{"formula": "YRh2Si2", "sg": "I4/mmm", "xc": "r2SCAN", "equilibrium crystal shape (ECS) elongation": 1, "degree of flatness of the equilibrium particle shape": 1.26, "percentage area of the main crystallographic form in the equilibrium habit [%]": 36.2, "average surface energy γ_avg of the Wulff particle [J/m2]": 1.83, "5 nm particle formation energy [eV per atom]": -0.956, "sphericity of the equilibrium crystal shape": 0.95}
{"formula": "HfTiCN", "sg": "R3m", "xc": "r2SCAN+rVV10", "equilibrium crystal shape (ECS) elongation": 1, "degree of flatness of the equilibrium particle shape": 1.003, "percentage area of the main crystallographic form in the equilibrium habit [%]": 100, "average surface energy γ_avg of the Wulff particle [J/m2]": 1.91, "5 nm particle formation energy [eV per atom]": -1.355, "sphericity of the equilibrium crystal shape": 0.81}
{"formula": "Cs2RuO4", "sg": "Pnma", "xc": "r2SCAN", "equilibrium crystal shape (ECS) elongation": 1.05, "degree of flatness of the equilibrium particle shape": 1.103, "average surface energy γ_avg of the Wulff particle [J/m2]": 0.23, "5 nm particle formation energy [eV per atom]": -1.459}
{"formula": "BiSc4Te3", "sg": "I4/mmm", "xc": "r2SCAN", "equilibrium crystal shape (ECS) elongation": 1, "degree of flatness of the equilibrium particle shape": 1.17, "percentage area of the main crystallographic form in the equilibrium habit [%]": 63, "average surface energy γ_avg of the Wulff particle [J/m2]": 0.402, "5 nm particle formation energy [eV per atom]": -1.071, "sphericity of the equilibrium crystal shape": 0.80}
{"formula": "UNiOs2", "sg": "P4/mmm", "xc": "r2SCAN", "equilibrium crystal shape (ECS) elongation": 1.02, "degree of flatness of the equilibrium particle shape": 1, "percentage area of the main crystallographic form in the equilibrium habit [%]": 37, "average surface energy γ_avg of the Wulff particle [J/m2]": 2.482, "5 nm particle formation energy [eV per atom]": 0.105, "sphericity of the equilibrium crystal shape": 0.97}
{"formula": "K2Hf3Se6", "sg": "C2/m", "xc": "r2SCAN", "equilibrium crystal shape (ECS) elongation": 1, "degree of flatness of the equilibrium particle shape": 1.133, "percentage area of the main crystallographic form in the equilibrium habit [%]": 51, "average surface energy γ_avg of the Wulff particle [J/m2]": 0.32, "5 nm particle formation energy [eV per atom]": -1.483, "sphericity of the equilibrium crystal shape": 0.86}
{"formula": "CdZn3S4", "sg": "P-43m", "xc": "r2SCAN+rVV10", "equilibrium crystal shape (ECS) elongation": 1, "degree of flatness of the equilibrium particle shape": 1, "percentage area of the main crystallographic form in the equilibrium habit [%]": 98, "average surface energy γ_avg of the Wulff particle [J/m2]": 0.649, "5 nm particle formation energy [eV per atom]": -0.799, "sphericity of the equilibrium crystal shape": 0.91}
{"formula": "Pr2Zn3Ge6", "sg": "Cmcm", "xc": "r2SCAN", "equilibrium crystal shape (ECS) elongation": 1.04, "degree of flatness of the equilibrium particle shape": 1.01, "percentage area of the main crystallographic form in the equilibrium habit [%]": 29, "average surface energy γ_avg of the Wulff particle [J/m2]": 0.99, "5 nm particle formation energy [eV per atom]": -0.291, "sphericity of the equilibrium crystal shape": 0.96}
{"formula": "Hf3Ti2Ge3", "sg": "P6_3/mcm", "xc": "r2SCAN", "equilibrium crystal shape (ECS) elongation": 1, "degree of flatness of the equilibrium particle shape": 1, "percentage area of the main crystallographic form in the equilibrium habit [%]": 42, "average surface energy γ_avg of the Wulff particle [J/m2]": 2.037, "5 nm particle formation energy [eV per atom]": -0.529, "sphericity of the equilibrium crystal shape": 0.95}
{"formula": "SrGd2O4", "sg": "Pnma", "xc": "r2SCAN+rVV10", "equilibrium crystal shape (ECS) elongation": 1.1, "degree of flatness of the equilibrium particle shape": 1.14, "percentage area of the main crystallographic form in the equilibrium habit [%]": 27, "average surface energy γ_avg of the Wulff particle [J/m2]": 1.32, "5 nm particle formation energy [eV per atom]": -3.419, "sphericity of the equilibrium crystal shape": 0.94}
{"formula": "Ra2Nb5O9", "sg": "P4/mmm", "xc": "r2SCAN", "equilibrium crystal shape (ECS) elongation": 1, "degree of flatness of the equilibrium particle shape": 1.242, "percentage area of the main crystallographic form in the equilibrium habit [%]": 34, "average surface energy γ_avg of the Wulff particle [J/m2]": 1.28, "5 nm particle formation energy [eV per atom]": -2.615, "sphericity of the equilibrium crystal shape": 0.88}
{"formula": "Hf10In3Sb3", "sg": "P-62m", "xc": "r2SCAN+rVV10", "equilibrium crystal shape (ECS) elongation": 1, "degree of flatness of the equilibrium particle shape": 1.023, "percentage area of the main crystallographic form in the equilibrium habit [%]": 27, "average surface energy γ_avg of the Wulff particle [J/m2]": 1.80, "5 nm particle formation energy [eV per atom]": -0.128, "sphericity of the equilibrium crystal shape": 0.97}
{"formula": "V13Cr3", "sg": "Amm2", "xc": "r2SCAN", "equilibrium crystal shape (ECS) elongation": 1.01, "degree of flatness of the equilibrium particle shape": 1.01, "average surface energy γ_avg of the Wulff particle [J/m2]": 2.86, "5 nm particle formation energy [eV per atom]": 0.313, "sphericity of the equilibrium crystal shape": 0.96}
{"formula": "Sc4Sb3Te", "sg": "Cmmm", "xc": "r2SCAN+rVV10", "equilibrium crystal shape (ECS) elongation": 1.05, "degree of flatness of the equilibrium particle shape": 1, "average surface energy γ_avg of the Wulff particle [J/m2]": 0.682, "5 nm particle formation energy [eV per atom]": -1.048, "sphericity of the equilibrium crystal shape": 0.81}
{"formula": "Sr6ZrO8", "sg": "Fm-3m", "xc": "r2SCAN", "equilibrium crystal shape (ECS) elongation": 1, "degree of flatness of the equilibrium particle shape": 1, "average surface energy γ_avg of the Wulff particle [J/m2]": 0.66, "5 nm particle formation energy [eV per atom]": -3.055}
{"formula": "Ho3PdGe3", "sg": "C2/m", "xc": "r2SCAN", "equilibrium crystal shape (ECS) elongation": 1.1, "degree of flatness of the equilibrium particle shape": 1.133, "percentage area of the main crystallographic form in the equilibrium habit [%]": 22, "average surface energy γ_avg of the Wulff particle [J/m2]": 1.23, "5 nm particle formation energy [eV per atom]": -0.800, "sphericity of the equilibrium crystal shape": 0.93}
{"formula": "Ni5Sn", "sg": "C2/m", "xc": "r2SCAN", "equilibrium crystal shape (ECS) elongation": 1.02, "degree of flatness of the equilibrium particle shape": 1.064, "percentage area of the main crystallographic form in the equilibrium habit [%]": 35, "average surface energy γ_avg of the Wulff particle [J/m2]": 1.71, "5 nm particle formation energy [eV per atom]": 0.131, "sphericity of the equilibrium crystal shape": 0.92}
{"formula": "perovskite-type EuRh3B", "xc": "r2SCAN+rVV10", "equilibrium crystal shape (ECS) elongation": 1, "degree of flatness of the equilibrium particle shape": 1, "percentage area of the main crystallographic form in the equilibrium habit [%]": 27, "average surface energy γ_avg of the Wulff particle [J/m2]": 2.213, "5 nm particle formation energy [eV per atom]": -0.285, "sphericity of the equilibrium crystal shape": 0.98}
{"formula": "orthorhombic MnFeP", "sg": "Pnma", "xc": "r2SCAN", "equilibrium crystal shape (ECS) elongation": 1.06, "degree of flatness of the equilibrium particle shape": 1.01, "percentage area of the main crystallographic form in the equilibrium habit [%]": 47, "average surface energy γ_avg of the Wulff particle [J/m2]": 1.66, "5 nm particle formation energy [eV per atom]": -0.348, "sphericity of the equilibrium crystal shape": 0.95}
{"formula": "Hf8Zr2NiSb5", "sg": "I422", "xc": "r2SCAN", "equilibrium crystal shape (ECS) elongation": 1, "degree of flatness of the equilibrium particle shape": 1.03, "percentage area of the main crystallographic form in the equilibrium habit [%]": 29, "average surface energy γ_avg of the Wulff particle [J/m2]": 1.53, "5 nm particle formation energy [eV per atom]": -0.339, "sphericity of the equilibrium crystal shape": 0.97}
{"formula": "TiSe5", "sg": "Cmcm", "xc": "r2SCAN+D4", "equilibrium crystal shape (ECS) elongation": 1.31, "degree of flatness of the equilibrium particle shape": 2.96, "percentage area of the main crystallographic form in the equilibrium habit [%]": 56, "average surface energy γ_avg of the Wulff particle [J/m2]": 0.25, "5 nm particle formation energy [eV per atom]": -0.585, "sphericity of the equilibrium crystal shape": 0.72}
{"formula": "Ge2Te2Se", "sg": "Cmc2_1", "xc": "r2SCAN+rVV10", "equilibrium crystal shape (ECS) elongation": 1.04, "degree of flatness of the equilibrium particle shape": 1.12, "percentage area of the main crystallographic form in the equilibrium habit [%]": 25, "average surface energy γ_avg of the Wulff particle [J/m2]": 0.321, "5 nm particle formation energy [eV per atom]": 0.016, "sphericity of the equilibrium crystal shape": 0.92}
{"formula": "KPO2NH", "sg": "R-3", "xc": "r2SCAN", "equilibrium crystal shape (ECS) elongation": 1, "degree of flatness of the equilibrium particle shape": 1.17, "percentage area of the main crystallographic form in the equilibrium habit [%]": 42, "average surface energy γ_avg of the Wulff particle [J/m2]": 0.37, "5 nm particle formation energy [eV per atom]": -1.649, "sphericity of the equilibrium crystal shape": 0.926}
{"formula": "LiSnF5", "sg": "C2/c", "xc": "r2SCAN", "equilibrium crystal shape (ECS) elongation": 1.79, "degree of flatness of the equilibrium particle shape": 1.12, "percentage area of the main crystallographic form in the equilibrium habit [%]": 62, "average surface energy γ_avg of the Wulff particle [J/m2]": 0.31, "5 nm particle formation energy [eV per atom]": -2.813, "sphericity of the equilibrium crystal shape": 0.85}